DFT results

Pd4Ag (R-3m) was studied in r²SCAN+SOC, where its calculated electronic band gap equals 0.0 eV.
Within HSE06@PBE, Mo4SeS2Te5 (Cm) is found to have a calculated electronic band gap of 0.9 eV.
Within HISS, the (110) surface of Ti5Ru4Cu (P4/m) (14.4 Å film) is found to have a calculated electronic band gap of 0.0 eV.
ZrCoZn (P-62m, #189) was studied in rVV10, where its calculated electronic band gap equals 0.0 eV.
Within HISS+SOC, a (110) film of Ba2CaTeO6 (about 12 Å thick, with S for the outermost O) is found to have a calculated electronic band gap of 2.1 eV.
The (11-20) surface plane of InVSe<sub>2</sub> (P-6m2, #187) (6.6 Å film) was studied in DFT-HSE06, where its calculated electronic band gap equals 0.0 eV.
The (11-20) surface plane of Ag<sub>3</sub>Cu (R-3m, #166) (7.0 Å film) was studied in vdW-DF-cx, where its calculated electronic band gap equals 0.0 eV.
Within rSCAN, Au<sub>2</sub>AsPO<sub>8</sub> (P-4, #81) is found to have a calculated electronic band gap of 2.0 eV.